Computed values

HSE run on Sc4C2PH in Cmcm, #63 finished: theoretical electronic band gap = 0.39 eV